## ordered BiBr1.5I1.5, 2D slab, in-plane uniaxial ε = +4.8%, ⊥ shortest lattice translation, other dimensions kept constant
PW91 results
theoretical smallest direct gap: 2.684 eV

## ordered In0.75Al0.25N [Pm]
GLLB-SC results
theoretical smallest direct gap: 1.033 eV

## titanium(IV) oxide(B) [C2/m], uniaxial strain ∥ [010]: +1.2%
DFT (LDA) results
theoretical smallest direct gap: 2.921 eV
observed: unstrained TiO2 (anatase, I41/amd): smallest direct gap 3.5 eV

## ordered GaP0.5As0.5 [P-4m2], using the Al2PAs cell parameters
DFT-HSE06 results
theoretical smallest direct gap: 1.746 eV
observed: GaP0.5As0.5 (alloy, F-43m): smallest direct gap 2.04 eV (polycrystal, 1e+17 carriers per cm³, 300 K, electroreflectance)